Computed values

LiZnN(110)/rhombohedral Ga2O3(01-12) was studied in r2SCAN+rVV10 with HSE06 band edges, where its valence band offset E_v(LiZnN) − E_v(Ga2O3) equals 2.27 eV and its conduction band offset E_c(LiZnN) − E_c(Ga2O3) equals -0.466 eV.